With PBE, we obtain for AlGa₂InSb₄ (Pm) a computed VBM–CBM gap of 0.00 eV. Calculations on zinc-blende ZnSe (F4̄3m) with GW (G0W0 from PBE) yield a computed VBM–CBM gap of 2.37 eV. In experiments on ZnSe (F-43m), the band gap is 2.58 eV (298 K, direct). With PBE, we obtain for WVN₂Se₂ (P4/mmm) a computed VBM–CBM gap of 0.00 eV. With PBEsol, we obtain for AlGaLa₂Se₆ (P4/mmm) a computed VBM–CBM gap of 0.00 eV. With r2SCAN, we obtain for MoVN₂ (P3m1) (ordered P3m1 structure with 12% unlike-atom pairs) a computed VBM–CBM gap of 0.00 eV. Calculations on Na₂H₄NiSe₂O₁₀ (P1̄) (biaxial ε∥ = -2%, (100) plane) with r2SCAN0 yield a computed VBM–CBM gap of 6.07 eV. With r2SCAN, we obtain for In4Al2As5Sb (Cm) (-1% biaxial strain in the (100) plane) a computed VBM–CBM gap of 0.61 eV. Calculations on K2AgLuCl6 (Fm-3m) (at 4 GPa) with PBEsol yield a computed VBM–CBM gap of 3.38 eV.